Formula; Symmetry; Functional; Energy of the lowest plasmon for the best-conducting or the mean polarisation [eV]
Pb₂SbTe; R3̄m; r2SCAN, for the best-conducting or the mean polarisation; 5.48